We ran DFT-PBEsol on tellurium at the Σ3 (111)[1-10] symmetric tilt grain boundary in fcc copper (area per solute atom of 0.66 nm²) (remark: the same calculation in r2SCAN missed its lab check) and found that its E_seg,min (from a bulk Cu substitutional site, negative if bound) is 0.01 eV.